Computed values

According to PBE, AlYN2 [P4/mmm] (on the lattice of YScN2) has a mean distance to the nearest neighbour of 2.361 Å and a mean distance from the Al site to its 6 nearest neighbours of 2.366 Å. At the r²SCAN+D3(BJ) level, AuCsSe [Cmcm] (+3.6% uniaxial strain along [100], other dimensions held) shows an energy relative to the unstrained cell of 5.021 meV/atom and a uniaxial stress, positive in tension of 1.228 GPa. At the PBEsol level, ThCr2Si2-type Ba122 (+1.2% biaxial strain in the (001) plane) shows a lattice constant a of 3.965 Å, a lattice constant c of 12.21 Å, a density of 6.901 g/cm³, a mean distance to the nearest neighbour of 2.519 Å, a shortest distance from As to its first shell of neighbours of 2.306 Å and a longest distance from As to its first shell of neighbours of 2.306 Å. Measurements on unstrained BaFe2As2 (tetragonal, I4/mmm) find a = 3.96, c = 12.99 Å (298 K). At the PBEsol level, AlCoIrTa [P4mm] shows a volume of 13.5 Å³/atom. According to MACE-MPA-0 (machine-learned potential), BeHgCdTe3 [P3m1] (+0.75% uniaxial strain along [1-100]) has an energy relative to the unstrained cell of 0.212 meV/atom and a uniaxial stress, positive in tension of 0.282 GPa. According to optB88-vdW, Co2RuSi6 [P-3m1] (remark: doubtful: it includes the strain energy of another functional's geometry) has an energy of formation of -0.27 eV/atom. According to optB88-vdW, ordered W0.5Mo0.5Se0.75Te1.25 [P3m1] (+1% uniaxial strain along [0001]) has a hole mass (harmonic mean over directions) of 0.745 m_e. According to PET-OMat-S (machine-learned potential), Co12W2TaTi [Amm2] has a lowest optical phonon at the zone centre (negative if imaginary) of 105.5 cm⁻¹. According to PET-OMAD-S (machine-learned potential), cubic perovskite BiRbO3 [Pm-3m] (on the lattice of CsBiO3) has a lowest optical phonon at the zone centre (negative if imaginary) of 96.71 cm⁻¹. According to PBEsol, ordered Ga0.5Al0.5P0.5Sb0.5 [R3m] has an energy of formation of -0.22 eV/atom. At the PBE+D3(BJ) level, moncheite (platinum ditelluride) shows a density of states within about 0.2 eV of the Fermi level of 0.420 states/eV per atom, a shear modulus (Hill average) of 42.54 GPa, a Young's modulus (Hill average) of 106.8 GPa, an elastic constant C11 of 164.7 GPa, an elastic constant C12 of 53.47 GPa and an elastic constant C13 of 46.36 GPa. According to EAM (force field), L12 Cu3Au (+3% uniaxial strain along [001]) has a lowest optical phonon at the zone centre (negative if imaginary) of 114.0 cm⁻¹.